Relaxed structures from a DFT study of Ga on Si's site next to Pt on Si's site in Si (Fd-3m)

They can include metastable forms, forms that only their symmetry keeps from distorting, and reference structures, such as a clean host or a free molecule. Many lattices were held, and may come from another functional. Learned potentials proposed many of the starting structures, and made any amorphous part.

A supercell with the defect (1 Ga, 1 Pt and 214 Si atoms, charge -1), relaxed in r2SCAN:
216
Lattice="16.3327 0 0 0 0 16.3327 0 -16.3327 0" pbc="T T T"
Pt 8.852 -1.872 0.484
Si 11.562 -4.738 0.622
Si 0.682 -15.65 0.681
Si 6.145 -15.701 0.681
Si 11.659 -15.591 0.659
Si 3.416 -12.944 0.682
Si 8.852 -12.943 0.679
Si 14.325 -12.894 0.676
Si 0.688 -10.204 0.681
Si 6.127 -10.213 0.683
Si 11.565 -10.207 0.681
Si 3.384 -7.507 0.688
Si 8.839 -7.476 0.689
Si 14.28 -7.478 0.681
Si 0.676 -4.767 0.683
Si 6.059 -4.817 0.716
Si 3.394 -2.049 0.688
Si 14.292 -2.039 0.679
Si 4.781 -14.316 2.039
Si 10.213 -14.322 2.022
Si 15.665 -14.275 2.04
Si 2.048 -11.575 2.041
Si 7.49 -11.577 2.039
Si 12.926 -11.572 2.038
Si 4.752 -8.867 2.046
Si 10.203 -8.843 2.041
Si 15.644 -8.849 2.038
Si 2.025 -6.139 2.046
Si 12.905 -6.097 2.019
Ga 10.136 -3.367 2.005
Si 15.649 -3.401 2.04
Si 7.449 -0.85 2.005
Si 2.038 -0.682 2.044
Si 12.956 -0.651 2.041
Si 7.451 -6.152 2.067
Si 4.721 -3.428 2.065
Si 8.84 -15.737 3.334
Si 3.403 -15.658 3.405
Si 14.311 -15.635 3.401
Si 0.686 -12.926 3.404
Si 6.13 -12.945 3.398
Si 11.558 -12.945 3.394
Si 3.398 -10.221 3.408
Si 8.845 -10.211 3.403
Si 14.279 -10.206 3.402
Si 0.663 -7.493 3.408
Si 6.103 -7.515 3.414
Si 11.552 -7.462 3.394
Si 3.37 -4.783 3.423
Si 8.786 -4.765 3.402
Si 14.271 -4.755 3.394
Si 6.076 -2.076 3.436
Si 0.676 -2.043 3.406
Si 11.562 -1.984 3.376
Si 7.495 -14.336 4.723
Si 12.906 -3.378 4.737
Si 2.044 -14.291 4.764
Si 12.929 -14.291 4.761
Si 4.768 -11.58 4.764
Si 10.208 -11.575 4.759
Si 15.649 -11.565 4.76
Si 2.037 -8.85 4.764
Si 7.482 -8.857 4.772
Si 12.916 -8.833 4.753
Si 4.755 -6.134 4.773
Si 10.172 -6.112 4.75
Si 15.634 -6.119 4.759
Si 2.025 -3.407 4.778
Si 7.453 -3.428 4.787
Si 4.742 -0.689 4.782
Si 10.211 -0.673 4.765
Si 15.653 -0.677 4.766
Si 0.685 -15.654 6.127
Si 6.128 -15.663 6.117
Si 11.56 -15.644 6.129
Si 8.845 -12.955 6.103
Si 3.406 -12.935 6.128
Si 14.289 -12.928 6.121
Si 0.677 -10.209 6.125
Si 6.124 -10.219 6.131
Si 11.564 -10.204 6.12
Si 3.395 -7.493 6.131
Si 8.844 -7.486 6.126
Si 14.28 -7.483 6.123
Si 0.663 -4.768 6.132
Si 11.552 -4.754 6.1
Si 3.391 -2.049 6.139
Si 8.84 -2.049 6.113
Si 14.282 -2.041 6.119
Si 6.104 -4.773 6.152
Si 4.772 -14.296 7.484
Si 10.207 -14.287 7.489
Si 15.653 -14.289 7.481
Si 2.042 -11.57 7.485
Si 7.489 -11.585 7.481
Si 12.93 -11.563 7.48
Si 4.763 -8.851 7.489
Si 10.203 -8.844 7.485
Si 15.649 -8.843 7.482
Si 2.037 -6.125 7.489
Si 7.483 -6.13 7.494
Si 12.915 -6.113 7.473
Si 4.753 -3.406 7.504
Si 10.203 -3.401 7.482
Si 15.643 -3.399 7.489
Si 2.045 -0.681 7.491
Si 7.49 -0.686 7.484
Si 12.925 -0.678 7.483
Si 8.847 -15.655 8.849
Si 14.292 -15.651 8.84
Si 0.682 -12.931 8.846
Si 11.569 -12.922 8.842
Si 3.403 -10.211 8.85
Si 8.847 -10.205 8.844
Si 14.29 -10.205 8.845
Si 0.677 -7.486 8.848
Si 11.563 -7.479 8.845
Si 14.277 -4.762 8.846
Si 0.688 -2.042 8.842
Si 11.565 -2.041 8.847
Si 3.414 -15.658 8.852
Si 6.13 -12.939 8.853
Si 6.124 -7.49 8.855
Si 3.398 -4.768 8.858
Si 8.845 -4.763 8.85
Si 6.127 -2.044 8.852
Si 2.051 -14.29 10.205
Si 7.492 -14.297 10.218
Si 12.934 -14.284 10.198
Si 4.769 -11.571 10.208
Si 10.21 -11.559 10.198
Si 15.654 -11.566 10.205
Si 2.042 -8.846 10.209
Si 7.488 -8.841 10.221
Si 12.929 -8.84 10.202
Si 4.767 -6.125 10.217
Si 10.207 -6.118 10.216
Si 15.648 -6.121 10.204
Si 2.047 -3.402 10.213
Si 7.491 -3.4 10.218
Si 12.924 -3.399 10.214
Si 4.778 -0.681 10.222
Si 10.209 -0.68 10.213
Si 15.67 -0.675 10.186
Si 14.321 -2.036 11.537
Si 0.688 -15.651 11.562
Si 6.144 -15.665 11.595
Si 11.58 -15.644 11.561
Si 3.41 -12.932 11.571
Si 8.857 -12.919 11.558
Si 14.293 -12.927 11.566
Si 0.682 -10.207 11.57
Si 6.129 -10.213 11.575
Si 11.569 -10.203 11.561
Si 3.405 -7.488 11.573
Si 8.844 -7.465 11.593
Si 14.288 -7.481 11.567
Si 0.684 -4.765 11.564
Si 6.129 -4.761 11.583
Si 11.555 -4.751 11.59
Si 3.414 -2.043 11.582
Si 8.851 -2.04 11.586
Si 4.771 -14.296 12.935
Si 10.219 -14.273 12.913
Si 15.667 -14.284 12.922
Si 2.05 -11.567 12.929
Si 7.491 -11.577 12.933
Si 12.934 -11.558 12.922
Si 4.77 -8.847 12.933
Si 10.207 -8.85 12.925
Si 15.652 -8.842 12.927
Si 2.041 -6.125 12.929
Si 12.928 -6.121 12.931
Si 15.664 -3.4 12.914
Si 2.043 -0.68 12.928
Si 12.98 -0.668 12.886
Si 7.492 -6.086 12.974
Si 4.778 -3.402 12.953
Si 10.208 -3.381 12.969
Si 7.51 -0.685 12.971
Si 11.645 -2.014 14.246
Si 3.399 -15.652 14.291
Si 8.908 -15.65 14.293
Si 14.31 -15.641 14.28
Si 6.143 -12.952 14.302
Si 0.687 -12.923 14.29
Si 11.581 -12.92 14.283
Si 3.412 -10.213 14.296
Si 8.847 -10.209 14.293
Si 14.292 -10.2 14.29
Si 0.683 -7.488 14.293
Si 6.125 -7.483 14.3
Si 11.559 -7.49 14.283
Si 3.4 -4.767 14.296
Si 14.309 -4.76 14.275
Si 0.681 -2.042 14.289
Si 6.142 -2.049 14.341
Si 8.834 -4.7 14.378
Si 12.987 -14.239 15.639
Si 15.671 -11.546 15.647
Si 10.209 -6.127 15.645
Si 15.652 -6.126 15.649
Si 12.954 -3.4 15.624
Si 15.655 -0.678 15.65
Si 10.386 -0.605 15.602
Si 2.043 -14.29 15.651
Si 7.51 -14.326 15.654
Si 4.777 -11.582 15.652
Si 10.21 -11.572 15.651
Si 2.041 -8.854 15.652
Si 7.489 -8.845 15.657
Si 12.925 -8.843 15.65
Si 4.731 -6.155 15.657
Si 2.037 -3.405 15.653
Si 4.749 -0.683 15.653
Si 7.425 -3.39 15.826
